Calculated properties

r²SCAN run on MnCo2Sn [Fm-3m], Ga substituting for Sn, 12.5% Ga finished: D(E) averaged from about 0.4 eV below to about 0.4 eV above EF = 0.606 states/eV per atom, DOS spin polarization near EF = -4.40 %, net μ_spin per cell = 41.17 μ_B, largest local magnetic moment (spin contribution) = 3.504 μ_B
TM run on AgSeO3, neutral Se vacancy in a sheet, 20-atom cell, from the pure elements (remark: doubtful: it includes the strain energy of another functional's geometry) finished: defect formation energy = 4.39 eV
LDA run on ZrMgN2 (101) surface [I41/amd], film thickness 4.0 Å finished: IP = 4.60 eV
r²SCAN run on ZnCd5STe5 [Pmm2], neutral native Cd interstitial, 24-atom supercell finished: theoretical energy gap between occupied and unoccupied states = 0.000 eV
HSE run on BaGeP2 [I-42d] finished: a-axis lattice constant = 7.188 angstrom, unit-cell parameter c = 8.012 angstrom, density = 4.362 g/cm3, mean nearest-neighbour distance = 2.559 angstrom, closest atom–atom distance = 2.335 angstrom
HSE run on Rh3W [I4/mmm] finished: theoretical energy band gap = 0.00 eV
r²SCAN+rVV10+SOC run on Zr2Y3CaN6 (100) surface [C2/m], film thickness 21.3 Å finished: work function Φ = 2.54 eV
r²SCAN+SOC run on WVTi3C5 [R3m], B dopant on a C site (site 4 of 5), 1 of 20 replaced finished: D(E) averaged from about 0.4 eV below to about 0.4 eV above EF = 0.329 states/eV per atom
GGA-PBEsol run on SnRbCl2I (110) surface [P-1], film thickness 18.4 Å finished: electron affinity = 3.41 eV
HSE06+D3(BJ) run on SiSTe [P-1], Al dopant on a Si site, 1 of 12 replaced (remark: doubtful) finished: net μ_spin per cell = 1 μ_B
LDA run on Al (aluminium), thin (0001)-oriented layer, ≈14 Å thick, Al → In substitution at the outermost Al sites (remark: doubtful) finished: D(E) averaged from about 0.2 eV below to about 0.2 eV above EF = 0.485 states/eV per atom
optB88-vdW run on InMnI3 [C2/m] (remark: not the ground state) finished: direction-averaged hole mass mh (harmonic mean) = 0.582 m_0, largest local magnetic moment (spin contribution) = 4.366 μ_B
HSE run on Ga2MgSr2As4 [C2/m] (remark: doubtful: it includes the strain energy of another functional's geometry) finished: ΔHf = -0.81 eV/atom
GGA-PBEsol run on Pd2Pt6La2P [Cm], neutral Pt vacancy (8-fold site), 33-atom supercell finished: D(E) averaged from about 0.4 eV below to about 0.4 eV above EF = 0.488 states/eV per atom
r²SCAN+rVV10 run on CoTi2 (100) surface [I4/mcm], film thickness 11.6 Å finished: work function Φ = 3.07 eV
r²SCAN run on BiTa4S7 [Cm], middle dopant–dopant configuration finished: D(E) averaged from about 0.4 eV below to about 0.4 eV above EF = 0.473 states/eV per atom
r²SCAN run on ScPt6Al [P4/mmm], neutral B interstitial, 32-atom cell finished: D(E) averaged from about 0.4 eV below to about 0.4 eV above EF = 0.460 states/eV per atom
r²SCAN run on AuPdZr4 [P4/mmm], neutral Au on the Zr site (14-fold site), 24-atom supercell finished: D(E) averaged from about 0.4 eV below to about 0.4 eV above EF = 0.757 states/eV per atom
optPBE-vdW run on Sn7Ni3 [Im-3m], neutral Sn on the Ni site, Sn-rich case, periodic cell with 40 atoms (remark: doubtful: it includes the strain energy of another functional's geometry) finished: defect formation energy = 2.12 eV
r²SCAN run on SrCd6Zn3Ag [P-6m2] finished: density = 7.532 g/cm3, mean nearest-neighbour distance = 2.819 angstrom, a-axis lattice constant = 7.786 angstrom, unit-cell parameter c = 4.477 angstrom, mean interatomic distance between zinc and its 8 nearest neighbouring atoms = 2.831 angstrom, mean interatomic distance between silver and its 8 nearest neighbouring atoms = 2.828 angstrom
LDA run on Pb3SSeTe (100) surface [C2/m], film thickness 6.5 Å finished: work function Φ = 4.41 eV
r²SCAN+D3(BJ) run on ZnK4Sb2 [R-3m] finished: theoretical energy band gap = 1.38 eV
MS-PBEl run on Al3Co2Nb [P4/mmm] finished: D(E) averaged from about 0.2 eV below to about 0.2 eV above EF = 0.493 states/eV per atom
DD-RSH-CAM run on TiGe3O8 [P2/m], neutral Ti vacancy, 48-atom cell finished: theoretical energy gap between occupied and unoccupied states = 1.930 eV, net μ_spin per cell = 4 μ_B, largest local magnetic moment (spin contribution) = 0.856 μ_B